Relaxed structures from a DFT study of a C dangling bond (backed by three Si) near the interface of Al2O3 on 4H-SiC(0001)

They can include metastable forms and reference structures, such as a clean host or a free molecule. Learned potentials proposed many of the starting structures, and made any amorphous part.

A reaction's end (Al50C75H6O81Si75), relaxed in r2SCAN:
287
Lattice="11.0974 0 0 -0.4268 11.0892 0 0.2194 0.2714 24.2736" pbc="T T T"
C 8.132 0.81 0.065
C 5.114 1.365 0.18
C 10.307 3.095 0.218
C 7.303 3.776 0.209
C 4.246 4.452 0.183
C 6.468 6.665 0.223
C 0.435 8.224 0.211
C 8.669 8.922 0.246
C 5.565 9.617 0.173
C 0.041 0.105 0.284
C 3.404 7.526 0.327
C 2.577 10.497 0.295
C 2.174 2.359 0.391
C 1.276 5.256 0.381
C 9.452 6.002 0.431
Si 6.51 0.226 0.794
Si 8.586 2.515 0.768
Si 4.722 6.227 0.784
Si 6.881 8.407 0.779
Si 8.971 10.701 0.811
Si 0.423 1.85 0.895
Si 5.625 3.473 0.892
Si 7.728 5.489 0.911
Si 1.681 7.031 0.892
Si 3.91 9.22 0.922
Si 0.854 9.911 0.888
Si 3.423 1.095 1.001
Si 2.6 4.073 1.02
Si 9.907 7.722 0.986
Si 10.686 4.754 1.052
C 6.452 0.303 2.712
C 8.585 2.529 2.712
C 5.585 3.265 2.736
C 4.723 6.234 2.718
C 6.894 8.446 2.709
C 9.006 10.68 2.732
C 3.461 1.075 2.831
C 0.472 1.814 2.786
C 7.72 5.484 2.793
C 1.73 6.976 2.794
C 9.87 7.718 2.843
C 3.877 9.215 2.791
C 0.902 9.937 2.78
C 2.599 4.038 2.858
C 10.702 4.751 2.884
Si 1.735 0.566 3.425
Si 9.851 1.307 3.391
Si 6.891 2.024 3.358
Si 3.885 2.8 3.444
Si 8.984 4.241 3.431
Si 6.011 5.021 3.399
Si 3.028 5.773 3.429
Si 8.151 7.22 3.411
Si 5.176 7.961 3.367
Si 2.171 8.701 3.422
Si 10.282 9.454 3.413
Si 7.307 10.168 3.37
Si 4.332 10.917 3.417
Si 0.889 3.521 3.47
Si 0.042 6.489 3.471
C 1.748 0.564 5.309
C 9.855 1.308 5.292
C 6.869 2.037 5.266
C 3.892 2.787 5.318
C 0.899 3.517 5.34
C 8.994 4.25 5.316
C 6.008 4.999 5.288
C 3.032 5.75 5.316
C 0.043 6.479 5.343
C 8.146 7.217 5.301
C 5.167 7.955 5.274
C 2.176 8.695 5.311
C 10.285 9.448 5.303
C 7.298 10.169 5.273
C 4.315 10.916 5.3
Si 6.45 0.31 5.915
Si 3.458 1.054 5.932
Si 0.466 1.79 5.942
Si 8.568 2.528 5.929
Si 5.603 3.274 5.925
Si 2.608 4.021 5.947
Si 7.72 5.492 5.929
Si 4.739 6.237 5.932
Si 9.854 7.719 5.934
Si 6.868 8.449 5.923
Si 3.888 9.186 5.928
Si 0.896 9.925 5.936
Si 9 10.671 5.921
Si 10.707 4.749 5.953
Si 1.751 6.972 5.954
C 6.44 0.306 7.798
C 3.458 1.053 7.81
C 0.472 1.784 7.821
C 8.563 2.527 7.815
C 5.604 3.277 7.808
C 2.61 4.01 7.828
C 10.709 4.743 7.83
C 7.727 5.494 7.808
C 4.742 6.231 7.817
C 1.752 6.958 7.833
C 9.856 7.716 7.808
C 6.865 8.446 7.808
C 3.884 9.183 7.819
C 0.901 9.913 7.817
C 8.999 10.668 7.804
Si 8.134 0.797 8.444
Si 5.171 1.547 8.43
Si 10.275 3.008 8.443
Si 4.322 4.503 8.45
Si 8.57 8.941 8.445
Si 10.715 11.14 8.442
Si 2.185 2.283 8.453
Si 7.304 3.784 8.463
Si 1.322 5.231 8.469
Si 9.432 5.995 8.45
Si 6.452 6.719 8.461
Si 3.459 7.458 8.461
Si 0.466 8.186 8.457
Si 5.591 9.671 8.463
Si 2.604 10.419 8.455
C 8.114 0.788 10.336
C 5.17 1.556 10.298
C 10.264 2.99 10.321
C 4.321 4.493 10.343
C 9.447 6.005 10.318
C 6.458 6.71 10.344
C 0.475 8.168 10.345
C 8.566 8.943 10.32
C 10.721 11.122 10.323
C 2.192 2.284 10.359
C 7.311 3.801 10.377
C 1.32 5.209 10.371
C 3.45 7.448 10.355
C 5.582 9.662 10.366
C 2.604 10.426 10.355
Si 0.468 1.767 10.91
Si 8.547 2.508 10.906
Si 5.611 3.269 10.94
Si 8.991 10.66 10.916
Si 6.401 0.302 10.982
Si 3.482 1.065 10.959
Si 2.618 4.006 10.958
Si 10.679 4.73 10.951
Si 7.776 5.546 11.039
Si 4.756 6.226 10.956
Si 1.744 6.925 10.971
Si 9.85 7.725 10.963
Si 6.868 8.428 11.005
Si 3.874 9.17 10.961
Si 0.902 9.886 10.956
H 0.5 1.723 12.384
H 4.726 6.199 12.446
O 10.561 4.659 12.532
O 9.066 10.734 12.549
O 6.185 0.362 12.613
O 3.624 1.142 12.632
O 8.427 2.445 12.565
O 5.589 3.18 12.609
O 2.768 4.01 12.636
O 1.823 6.876 12.629
O 9.742 7.891 12.613
O 6.905 8.29 12.602
O 3.766 9.257 12.609
O 0.89 9.685 12.597
O 7.983 5.707 12.667
Al 4.258 10.826 13.489
Al 3.982 2.865 13.582
Al 8.103 7.419 13.563
Al 9.339 4.088 13.668
Al 2.005 8.474 13.678
Al 10.17 9.42 13.696
Al 9.568 1.031 13.769
Al 6.893 2.337 13.754
Al 2.559 5.404 13.944
O 10.322 2.61 14.143
O 10.5 11.112 14.403
O 7.96 1.011 14.608
O 5.122 1.895 14.635
O 7.718 3.756 14.588
O 8.696 8.896 14.612
O 2.721 10.144 14.588
O 3.932 4.359 14.743
O 2.889 7.065 14.719
O 2.056 1.706 14.84
O 0.466 8.721 14.755
O 1.256 4.549 14.948
Al 1.119 11.075 14.857
O 9.746 5.212 15.049
Al 0.707 2.802 15.057
O 5.174 10.41 15.115
O 7.615 6.802 15.238
Al 7.922 5.111 15.744
Al 6.688 11.152 15.78
Al 0.121 5.485 15.967
Al 3.841 9.584 16.051
Al 8.153 8.361 16.219
Al 4.743 1.361 16.264
Al 4.45 4.367 16.431
Al 2.846 7.14 16.481
O 10.983 2.356 16.635
O 0.976 6.868 16.618
Al 0.383 8.599 16.579
O 0.622 10.672 16.591
O 6.236 4.345 16.783
O 4.538 7.978 16.819
O 2.312 8.858 16.799
O 6.399 1.348 16.898
O 7.372 9.981 16.889
O 3.498 11.085 17.017
O 9.719 8.463 17.127
O 4.052 2.749 17.151
O 8.885 5.047 17.321
O 3.256 5.51 17.251
Al 0.275 0.916 17.567
O 0.336 4.673 17.601
Al 10.033 3.542 17.74
O 7.303 7.416 17.71
Al 6.832 2.897 17.752
Al 1.95 10.399 17.84
O 8.533 2.601 18.071
Al 5.642 7.757 18.193
O 1.885 1.045 18.39
Al 1.866 5.14 18.373
Al 8.641 6.444 18.374
O 9.703 11.191 18.54
Al 3.295 2.096 18.614
O 0.585 9.072 18.601
Al 7.136 10.276 18.674
Al 9.903 9.087 18.94
O 5.559 9.449 18.896
O 10.633 2.608 19.234
O 2.368 3.539 19.185
O 2.777 9.843 19.273
Al 9.159 1.43 19.39
O 6.122 3.41 19.396
O 9.838 7.229 19.398
O 7.437 0.758 19.513
O 4.578 1.168 19.542
O 5.364 6.438 19.505
O 1.652 6.399 19.612
O 8.203 9.255 19.583
Al 4.322 10.461 19.666
O 8.142 5.492 19.79
Al 1.742 8.407 19.832
Al 6.48 5.069 19.955
Al 1.004 2.85 20.113
Al 5.917 2.012 20.63
O 3.196 7.953 20.748
Al 9.478 6.321 20.919
O 10.199 9.686 20.944
O 1.493 1.379 21.037
Al 4.435 6.853 21.033
O 9.576 1.109 21.192
O 0.714 4.203 21.189
Al 1.548 5.857 21.38
Al 8.534 9.164 21.381
O 4.417 10.146 21.4
Al 11.121 0.257 21.494
O 1.342 9.256 21.503
O 3.426 5.445 21.585
O 4.369 2.602 21.656
O 7.423 2.625 21.655
O -0.001 6.921 21.698
O 8.299 7.398 21.718
H 6.173 0.836 21.832
O 6.454 5.209 21.799
O 5.682 7.871 21.858
O 7.296 10.252 21.968
Al 2.934 1.45 22.135
O 9.341 4.813 22.057
Al 2.988 9.278 22.066
Al 8.039 0.963 22.219
Al 5.735 9.616 22.448
Al 7.752 4.098 22.497
Al 0.01 8.581 22.508
Al 3.882 4.074 22.616
Al 6.875 6.829 22.556
Al 10.902 4.222 22.734
O 0.455 0.395 23.14
O 9.393 9.154 23.121
O 2.799 10.984 23.063
O 2.545 2.835 23.198
O 1.248 5.295 23.221
O 3.47 8.034 23.192
H 5.128 1.086 23.516
H 9.722 6.318 23.619
H 5.697 2.472 23.82

A reaction's end (Al50C75H6O81Si75), relaxed in r2SCAN:
287
Lattice="11.0974 0 0 -0.4268 11.0892 0 0.2194 0.2714 24.2736" pbc="T T T"
C 8.192 0.82 0.109
C 10.356 3.131 0.207
C 7.344 3.788 0.193
C 4.307 4.489 0.186
C 6.495 6.704 0.206
C 0.47 8.266 0.158
C 5.598 9.672 0.23
C 0.069 0.137 0.289
C 5.196 1.578 0.348
C 8.685 8.953 0.272
C 2.621 10.548 0.329
C 2.231 2.391 0.391
C 1.315 5.304 0.366
C 9.484 6.029 0.411
C 3.482 7.594 0.368
Si 6.505 0.305 0.812
Si 8.631 2.555 0.77
Si 4.768 6.235 0.79
Si 6.904 8.447 0.805
Si 0.476 1.885 0.883
Si 5.639 3.326 0.855
Si 7.752 5.495 0.886
Si 1.729 7.077 0.859
Si 0.894 9.957 0.88
Si 9.015 10.723 0.86
Si 3.511 1.139 1.013
Si 2.657 4.112 0.999
Si 10.729 4.789 1.043
Si 9.94 7.747 0.971
Si 3.95 9.281 0.979
C 6.488 0.345 2.736
C 8.621 2.561 2.714
C 4.759 6.27 2.723
C 6.924 8.475 2.726
C 0.508 1.846 2.779
C 5.628 3.32 2.76
C 2.635 4.076 2.847
C 7.753 5.514 2.778
C 1.775 7.021 2.77
C 9.908 7.749 2.829
C 3.913 9.268 2.835
C 0.934 9.969 2.775
C 9.039 10.707 2.759
C 3.492 1.113 2.85
C 10.739 4.786 2.874
Si 1.773 0.603 3.423
Si 9.886 1.343 3.393
Si 6.915 2.073 3.368
Si 3.933 2.843 3.443
Si 9.016 4.275 3.422
Si 6.042 5.042 3.397
Si 3.065 5.807 3.419
Si 8.183 7.244 3.404
Si 5.205 7.994 3.38
Si 2.206 8.741 3.427
Si 10.318 9.482 3.417
Si 7.332 10.203 3.383
Si 4.367 10.968 3.442
Si 0.929 3.554 3.459
Si 0.084 6.522 3.455
C 1.775 0.592 5.311
C 9.885 1.338 5.295
C 6.901 2.07 5.279
C 3.919 2.822 5.325
C 0.929 3.547 5.335
C 9.024 4.281 5.312
C 6.04 5.036 5.294
C 3.06 5.783 5.313
C 0.076 6.509 5.333
C 8.178 7.245 5.299
C 5.195 7.985 5.285
C 2.203 8.726 5.317
C 10.315 9.474 5.305
C 7.326 10.199 5.284
C 4.345 10.952 5.321
Si 6.479 0.344 5.923
Si 3.485 1.089 5.934
Si 0.495 1.819 5.938
Si 8.597 2.559 5.928
Si 5.631 3.309 5.926
Si 2.636 4.052 5.944
Si 10.736 4.778 5.944
Si 7.748 5.521 5.928
Si 4.768 6.266 5.933
Si 9.884 7.744 5.929
Si 6.897 8.476 5.923
Si 3.916 9.218 5.932
Si 0.923 9.955 5.938
Si 9.029 10.7 5.921
Si 1.78 7.002 5.952
C 6.465 0.332 7.806
C 3.479 1.079 7.815
C 0.496 1.809 7.821
C 8.588 2.553 7.818
C 5.627 3.303 7.814
C 2.631 4.037 7.829
C 10.732 4.769 7.826
C 7.751 5.519 7.811
C 4.763 6.256 7.821
C 1.775 6.983 7.836
C 9.88 7.738 7.807
C 6.888 8.47 7.811
C 3.907 9.209 7.825
C 0.923 9.94 7.819
C 9.024 10.692 7.807
Si 8.159 0.822 8.442
Si 5.192 1.573 8.43
Si 2.205 2.309 8.45
Si 10.299 3.034 8.439
Si 9.455 6.016 8.449
Si 8.593 8.963 8.441
Si 10.739 11.166 8.441
Si 7.327 3.808 8.463
Si 4.343 4.529 8.45
Si 1.342 5.255 8.466
Si 6.473 6.741 8.459
Si 3.482 7.483 8.463
Si 0.487 8.212 8.454
Si 5.615 9.698 8.465
Si 2.625 10.444 8.455
C 8.134 0.806 10.338
C 5.185 1.575 10.302
C 10.283 3.009 10.317
C 4.338 4.514 10.348
C 9.465 6.02 10.323
C 6.473 6.729 10.342
C 0.489 8.192 10.345
C 8.583 8.96 10.317
C 10.738 11.143 10.327
C 2.207 2.304 10.357
C 7.33 3.815 10.383
C 1.333 5.228 10.372
C 3.467 7.472 10.36
C 5.602 9.688 10.373
C 2.62 10.445 10.356
Si 0.485 1.788 10.911
Si 8.571 2.523 10.901
Si 5.626 3.287 10.938
Si 2.632 4.024 10.949
Si 9.008 10.674 10.908
Si 6.42 0.327 10.983
Si 3.493 1.082 10.951
Si 10.693 4.744 10.958
Si 7.788 5.561 11.034
Si 4.773 6.247 10.959
Si 1.756 6.947 10.961
Si 9.864 7.741 10.958
Si 6.883 8.446 11.002
Si 3.894 9.194 10.963
Si 0.918 9.907 10.96
H 0.511 1.746 12.387
H 4.744 6.218 12.449
O 10.559 4.639 12.54
O 9.071 10.726 12.546
O 6.209 0.419 12.628
O 3.623 1.155 12.63
O 8.456 2.439 12.566
O 5.599 3.179 12.612
O 2.773 4.008 12.631
O 1.81 6.892 12.617
O 9.74 7.894 12.61
O 6.909 8.303 12.6
O 3.798 9.292 12.611
O 0.904 9.709 12.604
O 7.977 5.712 12.665
Al 4.258 10.858 13.496
Al 4.005 2.856 13.56
Al 8.091 7.402 13.552
Al 6.887 2.279 13.72
Al 9.338 4.037 13.662
Al 1.985 8.451 13.668
Al 10.13 9.411 13.684
Al 9.561 1.011 13.776
Al 2.54 5.351 13.951
O 10.317 2.577 14.184
O 10.458 11.077 14.436
O 7.955 0.983 14.612
O 5.087 1.84 14.635
O 7.7 3.71 14.576
O 8.669 8.876 14.613
O 2.709 10.094 14.603
O 3.911 4.305 14.744
O 2.857 7.009 14.713
O 0.442 8.714 14.732
O 2.025 1.605 14.899
Al 1.081 10.982 14.861
O 1.242 4.479 14.962
O 9.717 5.176 15.043
Al 0.704 2.726 15.099
O 5.141 10.414 15.142
O 7.601 6.774 15.229
Al 7.908 5.077 15.706
Al 6.677 11.131 15.781
Al 0.091 5.422 15.954
Al 3.805 9.527 16.044
Al 8.125 8.332 16.211
Al 4.711 1.269 16.265
Al 4.406 4.284 16.43
Al 2.8 7.075 16.47
Al 0.329 8.549 16.541
O 0.918 6.822 16.581
O 0.588 10.565 16.605
O 10.987 2.28 16.69
O 6.187 4.299 16.76
O 4.499 7.928 16.785
O 2.262 8.781 16.785
O 6.375 1.313 16.907
O 7.348 9.959 16.894
O 9.681 8.433 17.125
O 3.486 10.987 17.087
O 4.004 2.657 17.157
O 3.215 5.438 17.226
O 8.82 4.957 17.316
Al 0.254 0.802 17.569
O 0.289 4.628 17.597
Al 6.841 2.884 17.7
O 7.261 7.372 17.688
Al 10.013 3.472 17.766
Al 1.912 10.247 17.877
O 8.516 2.515 18.089
Al 5.604 7.724 18.149
Al 8.576 6.372 18.346
O 1.857 0.878 18.439
Al 1.839 5.057 18.35
O 9.643 11.147 18.546
Al 3.224 1.992 18.609
O 0.522 9.036 18.649
Al 7.08 10.274 18.67
O 5.526 9.409 18.851
Al 9.827 9.025 18.961
O 2.312 3.454 19.151
O 10.584 2.608 19.311
O 2.802 9.529 19.26
Al 9.159 1.381 19.441
O 6.12 3.396 19.352
O 9.779 7.162 19.356
O 1.698 6.369 19.534
O 5.232 6.445 19.481
O 7.333 0.755 19.577
O 4.534 1.067 19.559
O 8.113 9.233 19.587
Al 4.262 10.353 19.62
O 8.037 5.489 19.776
Al 1.607 8.28 19.863
Al 6.38 5.069 19.95
Al 0.968 2.864 20.177
Al 5.946 1.983 20.475
Al 9.429 6.301 20.898
O 10.102 9.557 20.925
Al 4.289 6.868 21.006
O 1.547 1.401 21.05
O 9.664 0.961 21.187
O 0.737 4.269 21.184
O 2.757 7.746 21.177
O 4.354 9.981 21.345
Al 1.62 5.94 21.394
Al 8.41 9.155 21.398
O 1.214 9.594 21.521
Al -0.216 11.167 21.471
O 4.434 2.605 21.596
O 3.473 5.379 21.554
O 0.015 7 21.592
O 7.353 2.361 21.735
O 8.254 7.366 21.72
H 5.55 0.445 21.804
O 6.437 5.075 21.79
O 5.631 7.739 21.796
O 9.318 4.755 21.997
O 7.135 10.26 21.995
Al 2.983 1.524 22.136
H 5.865 0.994 22.204
Al 2.84 9.396 22.168
Al 8.294 0.851 22.362
Al 7.736 3.956 22.488
Al 6.839 6.723 22.545
Al -0.076 8.613 22.476
Al 4.015 4.078 22.627
Al 5.574 9.42 22.577
Al 10.918 4.279 22.727
O 0.377 0.424 23.14
O 9.328 9.186 23.119
O 2.853 11.076 23.073
O 2.624 2.895 23.192
O 1.244 5.396 23.202
O 3.783 8.431 23.292
H 5.349 1.882 23.535
H 9.743 6.339 23.596

A reaction's end (Al50C75H6O81Si75), relaxed in r2SCAN:
287
Lattice="11.0974 0 0 -0.4268 11.0892 0 0.2194 0.2714 24.2736" pbc="T T T"
C 8.193 0.821 0.109
C 10.357 3.132 0.207
C 7.345 3.788 0.192
C 4.308 4.489 0.186
C 6.496 6.705 0.206
C 0.471 8.267 0.158
C 5.598 9.673 0.23
C 0.069 0.137 0.288
C 5.196 1.579 0.349
C 8.685 8.954 0.272
C 2.622 10.549 0.328
C 2.232 2.392 0.391
C 1.315 5.305 0.366
C 9.484 6.029 0.41
C 3.482 7.595 0.368
Si 6.506 0.305 0.811
Si 8.632 2.556 0.77
Si 4.769 6.236 0.789
Si 6.904 8.448 0.805
Si 0.476 1.886 0.882
Si 5.64 3.328 0.855
Si 7.753 5.496 0.885
Si 1.729 7.078 0.858
Si 0.894 9.958 0.879
Si 9.015 10.723 0.86
Si 3.512 1.14 1.012
Si 2.657 4.113 0.998
Si 10.729 4.79 1.042
Si 9.94 7.748 0.97
Si 3.951 9.282 0.979
C 6.489 0.346 2.736
C 8.622 2.562 2.714
C 4.759 6.271 2.722
C 6.924 8.476 2.726
C 3.493 1.114 2.85
C 0.509 1.847 2.779
C 5.628 3.321 2.76
C 2.635 4.077 2.847
C 7.753 5.515 2.777
C 1.775 7.022 2.77
C 9.908 7.75 2.829
C 3.913 9.268 2.835
C 0.934 9.97 2.775
C 9.04 10.708 2.759
C 10.74 4.787 2.874
Si 1.774 0.604 3.423
Si 9.887 1.344 3.392
Si 6.915 2.074 3.368
Si 3.933 2.844 3.443
Si 9.017 4.276 3.422
Si 6.043 5.043 3.397
Si 3.066 5.808 3.419
Si 8.184 7.245 3.404
Si 5.206 7.995 3.379
Si 2.206 8.742 3.426
Si 10.318 9.483 3.416
Si 7.333 10.204 3.383
Si 4.367 10.969 3.441
Si 0.929 3.555 3.458
Si 0.084 6.523 3.455
C 1.776 0.593 5.311
C 9.886 1.339 5.295
C 6.901 2.071 5.279
C 3.919 2.823 5.325
C 0.929 3.548 5.335
C 9.024 4.282 5.312
C 6.04 5.037 5.294
C 3.061 5.784 5.313
C 0.077 6.51 5.333
C 8.178 7.246 5.299
C 5.195 7.986 5.285
C 2.203 8.727 5.317
C 10.316 9.475 5.305
C 7.326 10.2 5.284
C 4.346 10.953 5.321
Si 6.48 0.345 5.923
Si 3.485 1.09 5.934
Si 0.495 1.82 5.938
Si 8.598 2.56 5.928
Si 5.632 3.31 5.926
Si 2.636 4.053 5.944
Si 10.736 4.779 5.943
Si 7.748 5.522 5.927
Si 4.768 6.267 5.933
Si 9.885 7.745 5.929
Si 6.897 8.477 5.923
Si 3.917 9.219 5.931
Si 0.924 9.956 5.937
Si 9.029 10.7 5.92
Si 1.781 7.003 5.952
C 6.465 0.334 7.806
C 3.479 1.08 7.815
C 0.496 1.81 7.821
C 8.589 2.554 7.818
C 5.627 3.304 7.814
C 2.632 4.039 7.829
C 10.733 4.769 7.826
C 7.752 5.52 7.811
C 4.763 6.257 7.821
C 1.775 6.984 7.836
C 9.881 7.739 7.806
C 6.888 8.471 7.811
C 3.908 9.21 7.825
C 0.924 9.941 7.819
C 9.025 10.693 7.806
Si 8.159 0.823 8.442
Si 5.193 1.574 8.43
Si 2.206 2.31 8.449
Si 10.3 3.035 8.438
Si 9.455 6.017 8.449
Si 8.593 8.964 8.441
Si 10.739 11.167 8.441
Si 7.327 3.809 8.463
Si 4.343 4.53 8.45
Si 1.342 5.256 8.466
Si 6.474 6.742 8.459
Si 3.482 7.484 8.463
Si 0.488 8.213 8.454
Si 5.615 9.699 8.465
Si 2.626 10.445 8.455
C 8.135 0.807 10.338
C 5.186 1.576 10.302
C 10.283 3.01 10.317
C 4.338 4.515 10.349
C 9.465 6.021 10.323
C 6.474 6.73 10.342
C 0.489 8.193 10.345
C 8.583 8.96 10.317
C 10.739 11.144 10.327
C 2.207 2.305 10.357
C 7.33 3.816 10.383
C 1.333 5.229 10.372
C 3.468 7.473 10.361
C 5.603 9.689 10.373
C 2.62 10.446 10.356
Si 3.493 1.083 10.95
Si 0.485 1.789 10.91
Si 8.571 2.524 10.9
Si 5.626 3.288 10.939
Si 2.632 4.025 10.949
Si 9.009 10.674 10.908
Si 6.421 0.329 10.983
Si 10.693 4.744 10.958
Si 7.788 5.562 11.034
Si 4.773 6.248 10.959
Si 1.757 6.948 10.961
Si 9.864 7.741 10.957
Si 6.883 8.447 11.001
Si 3.895 9.196 10.964
Si 0.919 9.908 10.96
H 0.512 1.748 12.387
H 4.745 6.219 12.45
O 10.559 4.638 12.54
O 9.072 10.727 12.546
O 6.211 0.423 12.628
O 3.622 1.155 12.628
O 8.457 2.44 12.566
O 5.598 3.178 12.614
O 2.773 4.008 12.631
O 1.811 6.894 12.617
O 9.74 7.894 12.61
O 6.91 8.304 12.6
O 3.8 9.295 12.611
O 0.904 9.71 12.604
O 7.977 5.713 12.665
Al 4.26 10.862 13.498
Al 4.003 2.853 13.561
Al 8.091 7.402 13.552
Al 6.888 2.275 13.716
Al 9.338 4.035 13.662
Al 1.986 8.452 13.668
Al 10.13 9.411 13.684
Al 9.562 1.01 13.776
Al 2.541 5.349 13.953
O 10.317 2.576 14.184
O 10.459 11.076 14.437
O 7.956 0.982 14.612
O 5.081 1.83 14.633
O 7.7 3.708 14.575
O 8.67 8.876 14.613
O 2.71 10.094 14.604
O 3.911 4.301 14.745
O 2.858 7.007 14.713
O 0.443 8.713 14.731
O 2.025 1.605 14.898
Al 1.082 10.982 14.861
O 1.242 4.478 14.963
O 9.717 5.174 15.043
Al 0.704 2.725 15.099
O 5.145 10.407 15.141
O 7.602 6.774 15.229
Al 7.907 5.076 15.706
Al 6.677 11.13 15.781
Al 0.091 5.421 15.953
Al 3.807 9.525 16.043
Al 8.125 8.332 16.211
Al 4.709 1.269 16.267
Al 4.405 4.283 16.431
Al 2.8 7.074 16.471
Al 0.329 8.548 16.541
O 0.918 6.821 16.581
O 0.589 10.565 16.605
O 10.989 2.279 16.691
O 6.187 4.298 16.759
O 4.5 7.926 16.785
O 2.263 8.78 16.785
O 6.375 1.312 16.905
O 7.349 9.959 16.895
O 9.681 8.433 17.124
O 3.488 10.985 17.087
O 4.003 2.656 17.159
O 3.214 5.437 17.226
O 8.818 4.956 17.316
Al 0.255 0.801 17.57
O 0.289 4.628 17.596
Al 6.842 2.883 17.699
O 7.261 7.371 17.688
Al 10.013 3.471 17.766
Al 1.913 10.245 17.877
O 8.517 2.513 18.088
Al 5.605 7.724 18.15
Al 8.575 6.371 18.346
O 1.858 0.877 18.439
Al 1.839 5.056 18.35
O 9.644 11.146 18.546
Al 3.224 1.992 18.611
O 0.522 9.035 18.648
Al 7.08 10.273 18.67
O 5.527 9.409 18.851
Al 9.827 9.024 18.961
O 2.311 3.454 19.152
O 10.584 2.607 19.311
O 2.803 9.527 19.259
Al 9.16 1.38 19.441
O 6.121 3.395 19.351
O 9.779 7.161 19.355
O 1.698 6.369 19.533
O 5.232 6.445 19.481
O 7.333 0.755 19.576
O 4.534 1.066 19.56
O 8.114 9.233 19.587
Al 4.262 10.352 19.62
O 8.036 5.488 19.776
Al 1.607 8.279 19.862
Al 6.379 5.068 19.951
Al 0.967 2.864 20.178
Al 5.948 1.982 20.474
Al 9.429 6.301 20.898
O 10.102 9.555 20.924
O 1.548 1.401 21.05
Al 4.289 6.869 21.007
O 9.664 0.959 21.186
O 0.737 4.27 21.184
O 2.755 7.745 21.178
O 4.353 9.979 21.344
Al 1.621 5.941 21.395
Al 8.41 9.155 21.398
O 1.213 9.596 21.521
Al -0.214 11.166 21.47
O 4.435 2.606 21.596
O 3.473 5.379 21.554
O 0.015 7.001 21.591
O 7.354 2.361 21.734
O 8.254 7.366 21.72
H 5.555 0.444 21.799
O 6.437 5.075 21.79
O 5.631 7.738 21.796
O 9.318 4.756 21.997
O 7.135 10.26 21.995
Al 2.985 1.525 22.135
H 5.863 0.995 22.202
Al 2.839 9.396 22.168
Al 8.295 0.851 22.362
Al 7.736 3.956 22.488
Al 6.839 6.723 22.545
Al -0.076 8.613 22.476
Al 4.017 4.079 22.627
Al 5.573 9.42 22.577
Al 10.919 4.28 22.727
O 0.373 0.426 23.139
O 9.329 9.186 23.119
O 2.854 11.077 23.073
O 2.625 2.896 23.191
O 1.244 5.397 23.202
O 3.784 8.432 23.292
H 5.351 1.884 23.535
H 9.743 6.34 23.595
